Simulation summary

monoclinic hafnium dioxide (P2_1/c), C_{O}-W_{Hf}, charge -1, spin 1/2, on the O site with 4 Hf at a mean 2.20 Å, about C1 symmetry, nucleus: W with 1 C at 1.85 Å and 6 O at 2.00 to 2.71 Å, part of the defect and with the most spin; HSE06 (remark: transition-metal guests' couplings missed their lab check; much of the isotropic part may be the PAW potential's error; the PAW potential made test molecules' isotropic parts too large; the orbital term is left out, and may be large; the isotropic part lacks core polarization; in a test radical the isotropic part was over 25% off the all-electron value); principal ¹⁸³W hyperfine value (smallest in size) -176 MHz; principal ¹⁸³W hyperfine value (middle in size) -181 MHz; principal ¹⁸³W hyperfine value (largest in size) -281 MHz
α-cristobalite SiO2(101) with 4.9 single silanols per nm², band of the symmetric C-H stretch of CH3 bonded to Si (2 modes per cell) at the reacting site after the step O-H* + SiMe3(NC4H8) → O-SiMe2(NC4H8)* + CH4, 1.6 nm² cell; rev-vdW-DF2 (remark: such values missed their lab check in r2SCAN+rVV10; the product may have lower forms); harmonic wavenumber (intensity-weighted mean) 2937 cm-1
otherwise clean GaAs(111)A-2×2, reaction AsH3(g) + Cl* → AsH2* + HCl(g) (exchange with a surface group; the molecule's H atom bonds to the surface group's Cl atom, and the rest of the molecule stays on the surface) at a surface Ga atom, a neighbouring As bears H, 1.66 nm² cell; transition-state theory on RPBE//r2SCAN+rVV10 (remark: not checked against measurements); log10 of the rate of crossing the barrier in s⁻¹ (from the gas at 1 Torr, per free site, 400 °C) -6.6; log10 of the rate of crossing the barrier in s⁻¹ (from the gas at 1 Torr, per free site, 550 °C) -4.9; log10 of the rate of crossing the barrier in s⁻¹ (from the gas at 1 Torr, per free site, 700 °C) -3.7
Ga-Zn-O in the amorphous phase (Ga:Zn at. ratio 2:1), Ga atom (bonded to 4 O; 3.67 Å from the defect) at an O vacancy holding two H (charge +2; as one H on metal and a hydroxyl; the missing O was bonded to 2 Ga and 1 Zn; nearest metals Ga at 1.8 Å, Ga at 1.9 Å, Zn at 3.2 Å, Ga at 3.4 Å and Ga at 3.5 Å); LAK on r2SCAN geometries (remark: such values missed their lab check; a learned potential made the glass); quadrupole coupling C_Q of ⁷¹Ga -15.9 MHz
protolysis reaction RuCl4(g) + (CH3)2NNH2(g) → Ru(CH3N(CH3)NH)Cl3(g) + HCl(g); transition-state theory with Eckart tunneling on r2SCAN-D4//ωB97X-D3(BJ) (remark: the same calculation in ωB97M-V missed its lab check on rates; in ωB97M-V at 300 °C it's limited by collisions, so only an upper bound; a ground state's spin is unsure; overstated, as the saddle lies below the reactants); log10 of the rate constant in cm³ molecule⁻¹ s⁻¹ (100 °C, high-pressure limit) -9.5; log10 of the rate constant in cm³ molecule⁻¹ s⁻¹ (200 °C, high-pressure limit) -9.5; log10 of the rate constant in cm³ molecule⁻¹ s⁻¹ (300 °C, high-pressure limit) -9.8; log10 of the rate constant in cm³ molecule⁻¹ s⁻¹ (400 °C, high-pressure limit) -10.4
Al(CH3)2(ads) on Al3Sc(111) (Al/Sc-terminated, precovered with Cp at 3.0 × 10¹⁴ cm⁻²), periodic surface cell of 2.03 square nanometres; optB88-vdW//rev-vdW-DF2 (remark: the same calculation in rev-vdW-DF2 missed its lab check on clean surfaces; the surface itself rearranges; may include a further rebuilding of the surface; the clean surface's cell may differ in width); change in adsorption energy from the clean surface (positive if weaker) 0.22 eV
clean Nb(110), ordered monolayer of the thiol C8H18S (R-SH → RS* + ½ H2, R = octyl), coverage 4.34 molecules nm⁻², 1 per surface cell; rev-vdW-DF2 (remark: not checked against measurements); reaction energy per molecule (from the uncoated surface and the gas, negative if favourable) -3.35 eV; reaction energy per area (from the uncoated surface and the gas, negative if favourable) -14.6 eV/nm²; work function of the uncoated surface 4.68 eV
an extra Tl atom in amorphous Al2O3, charge +2, Fermi level at mid-gap, mean over cells' lowest sites; r2SCAN+rVV10 on r2SCAN geometries (remark: not checked against measurements; a learned potential made the glass; charge or spin leaves the guest in some cells; the glass settled further in some cells); solution energy (against bulk Tl) 2.76 eV; solution energy (against a free Tl atom) 0.41 eV